First-principles data

According to PBEsol ΔSCF on r2SCAN+rVV10 geometries, a surface W atom (bonded to H and 10 W, and to C of the adsorbate; level with the adsorbate-free surface's top heavy atom; one of 3 alike) beside reacted Ti(NMe2)4 (split into C8H23N4Ti (on W) and H (on W)) on clean W(110) (at a coverage of 0.88/nm²) (remark: its lab check passed, but had no case like this; other products may be lower) has a core-level W 4f7/2 binding energy (from the Fermi level, calibrated to one measured line) of 31.20 eV and a core-level W 4f7/2 binding-energy shift (relative to the substrate's own line) of -0.19 eV.